Simulation summary

| Crystal | Symmetry | System | Method | Remark | Result |
|---|---|---|---|---|---|
| monoclinic hafnia | P2₁/c, No. 14 | La_{Hf}–Nb_{Hf} complex, charge +1, spin 1/2, about C1 symmetry, nucleus: Hf with 7 O at 2.02 to 2.22 Å, 2.22 Å from the atom with the most spin | r2SCAN on HSE06 geometries | - | net spin on the atom (in its Voronoi cell) -0.004 electrons |
| bare Ag(111) surface | - | C atom (in C2H5Zn; bonded to 2 H, C and Zn) of the adsorbed product of the step ZnEt2 → ZnEt* + Et*, adsorbed at an areal density of 0.87/nm² | RPBE ΔSCF on r2SCAN+rVV10 geometries | not checked against measurements; the product may have lower forms | core-level C 1s binding-energy shift (relative to C bonded to 2 H, C and Zn in gaseous ZnEt2, after adding the adsorbate-free surface's work function) -1.83 eV |
| surface decomposition of CH₃CHNCH₃* to CH₃CNCH₃* + H* on the Al termination of Ni₂Al₃(101̄1) | - | - | optB88-vdW//rev-vdW-DF2 | the same calculation in rev-vdW-DF2 missed its lab check | activation barrier from the adsorbed reactant 0.57 eV; energy of the transition state relative to the gas-phase reactant -1.82 eV |
| reaction Si(SiH₃)F₂-SiH₃ + F⁻ (Si-Si cleavage, aqueous, Si cluster model) | - | no added explicit water, 1 mol L⁻¹ etchant, associative reaction path | B3LYP-D4/C-PCM | this method missed its lab check; rough, as its top isn't a saddle; with so few waters the barrier may be far off | Gibbs energy rise at 25 °C (between the two points that set ωB97M-V's barrier) 86.9 kJ/mol |
| isolated Ta atom adsorbed on the clean α-Al₂O₃(0001) surface | - | - | rev-vdW-DF2 | the same calculation in r2SCAN+rVV10 missed its lab check on barriers; assumes that the spin changes freely along the path | hopping diffusion barrier in the easiest direction 1.334 eV |
| hydroxylated bixbyite Y₂O₃(111) [3.1 bridging OH nm⁻², 1.0 OH nm⁻² → Br] | - | 1.94 nm² supercell | HSE06//r2SCAN+rVV10 | - | highest occupied level of the slab's upper half (relative to vacuum) -6.58 eV; lowest unoccupied level of the slab's upper half (relative to vacuum) -1.46 eV |
| cubic-phase TaN (100) surface, bare before adsorption, with 2.6 × 10¹⁴ F atoms/cm² adsorbed | - | removal of one surface atom as TaF(g), 0.77 nm² supercell | r2SCAN+rVV10 | not checked against measurements; an upper bound; r2SCAN+rVV10's magnetism here may be an artefact; the starting surface has a lower form | removal energy (at the easiest site found, with any ligands taken from the surface) 8.45 eV |
| c-boron arsenide | - | point defect Ca_{B} | HSE06 | not checked against measurements | highest stable charge 1 e; lowest stable charge -1 e |
| Cr_ad on free-standing ML InSe | - | - | rev-vdW-DF2 | not checked against measurements | formation energy when neutral (from bcc Cr) 2.66 eV |
| a 2-atom Nb cluster on monolayer WS2 | - | lowest form found, unreacted with the surface | r2SCAN+rVV10 | this method missed its lab check | energy per atom relative to the bulk metal 3.68 eV; binding energy per atom against free atoms (positive if bound) 3.08 eV |
| rutile stannic oxide | - | point defect Ga_{Sn}, total spin moment of 1 μB in the 0 charge state and 0 μB in the -1 charge state | DD-r2SCAN | such values missed their lab check | vertical emission energy if radiative (electron capture at charge 0) 1.25 eV; vertical photoionization energy (electron release from charge -1) 3.72 eV; vertical emission energy if radiative (hole capture at charge -1) 0.27 eV; vertical photoionization energy (hole release from charge 0) 2.74 eV |
| amorphous In-Ga-Zn-O (In:Ga:Zn = 10:1:1) | - | O atom (of those within 4 Å) whose 1s level changes most at interstitial H (charge -1) | LAK on r2SCAN geometries | such values missed their lab check; a learned potential made the glass; some sites aren't minima in HSE06; some sites include a lasting rearrangement of the glass; most sites probably have a lower form | size of the quadrupole coupling C_Q of ¹⁷O (mean over the 4 sites where it's bonded to 4 In) 1.79 MHz |
| α-cristobalite SiO2(101) with 4.9 single silanols per nm² | - | band of the bend of CH bonded to two C and Hf (the 5th highest in wavenumber of 6 such; 4 modes per cell) at the reacting site before the step O-Hf(C5H5)2Cl* + H2O → O-Hf(C5H5)2(OH)* + HCl (earlier: HfCp2Cl2 binds at O-H and loses Cl as HCl), 1.6 nm² cell | PBEsol | not checked against measurements; rough, from few k-points | infrared intensity (per cell, summed over both in-plane directions) 47 km/mol |
| gaseous Y(vinyl)3 | - | name: trivinylyttrium | binary-encounter-Bethe (BEB) theory on Hartree-Fock orbitals with an ωB97M-V threshold | not checked against measurements | total electron-impact ionization cross section at 10 eV 0.222 Å²; total electron-impact ionization cross section at 12 eV 1.76 Å²; total electron-impact ionization cross section at 15 eV 4.21 Å²; total electron-impact ionization cross section at 20 eV 8.28 Å²; total electron-impact ionization cross section at 30 eV 13.9 Å²; total electron-impact ionization cross section at 50 eV 18.4 Å² |
| CH₃C(CH₃)N* → CH₃C(CH₂)N* + H* step on a θ-CuAl₂(101) slab with mixed Al/Cu termination | - | - | r2SCAN+rVV10//rev-vdW-DF2 | the same calculation in rev-vdW-DF2 missed its lab check | activation barrier from the adsorbed reactant 1.10 eV |
| amorphous In-Ga-Zn-O (In:Ga:Zn = 1:1:4) | - | Zn atom (bonded to 5 O; 3.86 Å from the defect) at an O vacancy holding one H (charge +1; as H on metal; the missing O was bonded to 2 In and 2 Zn; nearest metals In at 1.9 Å, Zn at 2.0 Å, Zn at 2.2 Å, In at 3.0 Å and Ga at 3.0 Å) | HSE06 on r2SCAN geometries | such values missed their lab check; a learned potential made the glass | quadrupole coupling C_Q of ⁶⁷Zn -31.3 MHz |
| WSi₂ (tungsten disilicide) | I4/mmm, No. 139 | point defect Bi_{Si} | optB86b-vdW on r2SCAN geometries | not checked against measurements; may not be converged with the cell's size | solution energy (against bulk Bi and bulk Si) 4.34 eV |
| SiCl₂I(ads) → SiClI(ads) + Cl(ads) on CoSi₂(110) with mixed Co/Si termination | - | - | harmonic transition-state theory on rev-vdW-DF2 | this method missed its lab check on barriers | log10 of the forward rate constant in s⁻¹ (200 °C) 8.8; log10 of the forward rate constant in s⁻¹ (300 °C) 9.5; log10 of the forward rate constant in s⁻¹ (400 °C) 10.0; log10 of the backward rate constant in s⁻¹ (300 °C, per site at unit coverages) 10.5 |
| reaction Ru(cymene)(chd)* → Ru(cyclo[CH2CHCHCHCHCH])(cymene)* + H* on Ru(10-15) precovered with 11.8 H per nm² | - | 1.69 nm² cell, chd: 1,3-cyclohexadiene, cymene: p-cymene | harmonic transition-state theory on r2SCAN+rVV10//rev-vdW-DF2 | the same calculation in rev-vdW-DF2 missed its lab check on clean surfaces' barriers; an adsorbate's ring lies on the surface, and has nearly left its metal; an adsorbed state may be short-lived; it may split as it lands; no saddle, as the path falls straight to the products; may be too fast, as any rise to the separated fragments isn't counted | log10 of the forward rate constant in s⁻¹ (200 °C) 12.6; log10 of the forward rate constant in s⁻¹ (300 °C) 12.6; log10 of the forward rate constant in s⁻¹ (400 °C) 12.6 |
| amorphous In-Ga-Zn-O (In:Ga:Zn = 1:2:1) | - | Ga atom (with a share of the trapped electrons; neighbours O at 1.95, 2.01 and 2.14 Å; nearest metal Zn at 2.51 Å; 1.68 Å from the defect) at an O vacancy (charge 0; the missing O was bonded to 1 In, 1 Ga and 1 Zn; nearest metals Ga at 1.7 Å, Zn at 1.7 Å, In at 2.9 Å, Ga at 3.1 Å and Ga at 3.2 Å) | HSE06 ΔSCF on r2SCAN geometries | not checked against measurements; a learned potential made the glass; includes a lasting rearrangement of the glass | core-level Ga 2p binding-energy shift (relative to its element's mean in the defect-free film) -0.12 eV |
| reaction Zr(MeCp)* + H* → Zr* + MeCpH* on Si-terminated ZrSi2(021) (axes c < a < b) | - | MeCpH: 1-methylcyclopentadiene | rev-vdW-DF2 | this method puts whole depositions too far uphill | reaction energy (each species adsorbed separately) 1.96 eV |
| hydroxylated monoclinic ZrO₂(001), with 7.5 bridging OH per nm² | - | reaction O-Zr(C5H5)(NMe2)2* + H2O → O-Zr(C5H5)(NMe2)(OH)* + HNMe2 (co-reactant's ligand exchange; following O-H* + ZrCp(NMe2)3 → O-Zr(C5H5)(NMe2)2* + HNMe2; the grafted Zr is bonded to two O and one OH of the surface), cell area 1.07 nm² | RPBE//r2SCAN+rVV10 | r2SCAN+rVV10 missed its lab check on barriers; a higher saddle may lie on the way; the barrier may be largely the molecule's release from another site; the path ends above the lowest product, and the step's own rise may be far lower | overall barrier (largest rise from any state to a later one, desorption included) 0.88 eV |
| Ga-Zn-O in the amorphous phase (Ga:Zn at. ratio 1:5) | - | Zn atom (with a share of the trapped electrons; neighbours O at 1.99, 2.02 and 2.31 Å; nearest metal Zn at 2.42 Å; 3.27 Å from the defect) at interstitial H (charge -1; as a hydroxyl; nearest metals Zn at 2.5 Å, Zn at 2.5 Å, Zn at 3.3 Å, Zn at 3.4 Å and Zn at 3.6 Å) | r2SCAN | a learned potential made the glass; it may ionize in a larger cell; metals trap two of the electrons, and in HSE06 such forms are almost never as stable as charge +1 | gain of s electrons in the atom's sphere (relative to the same atom without the defect) 0.08 |
| 0.5 ML O(3-fold hollow)/Mo(110)-(2×1) | - | O atom (bonded to C) of intact adsorbed tricarbonyl(1,3-cyclohexadiene)ruthenium, adsorbed at an areal density of 0.89/nm² | r2SCAN ΔSCF on r2SCAN+rVV10 geometries | not checked against measurements; a bond of the surface opens | core-level O 1s binding-energy shift (relative to O bonded to C in gaseous Ru(chd)(CO)3, after adding the adsorbate-free surface's work function) -1.36 eV; initial-state part of the O 1s shift (relative to O bonded to C in gaseous Ru(chd)(CO)3, after adding the adsorbate-free surface's work function) 0.74 eV |